1. MgBC [P-6m2]: DFT-PBEsol DOS near E_F (about ±0.4 eV) 0.166 states/eV per atom
2. rhombohedral C4 Ge3 Si7 [R3m]: TPSS DOS near E_F (about ±0.4 eV) 0.226 states/eV per atom
3. trigonal S3 Se1 V1 W1 [P3m1]: r²SCAN+rVV10 DOS near E_F (about ±0.4 eV) 0.130 states/eV per atom, degree of spin polarisation around E_F -31.67 %, maximum local spin moment 0.983 μ_B
4. collapsed tetragonal Ca122, neutral Ca vacancy, 25 atoms per supercell: DFT-PBEsol DOS near E_F (about ±0.4 eV) 0.677 states/eV per atom